Calculated properties

Crystal	Space group	Method	Mean first-shell distance at the Co site [Å]
La4Co4AlGa	No. 5	GGA-PBEsol	2.741